DFT results

At the DFT (PBEsol) level, B diffusion in bulk Mo (remark: the same calculation in r2SCAN missed its lab check) shows an activation energy including any defect formation of 1.24 eV.
According to RPBE, Mg diffusion in the fcc Cu matrix, away from grain boundaries (remark: the same calculation in r2SCAN missed its lab check) has an activation energy including any defect formation of 1.54 eV.